Computed values

[rev-vdW-DF2] H₂ on Rh(111) with 3.0 preadsorbed PF₃ per nm², periodic surface cell of 1.01 square nanometres (remark: it may split as it lands): minimum adsorbate–surface H–Rh distance = 1.67 Å, d_H–H of the adsorbed species = 0.95 Å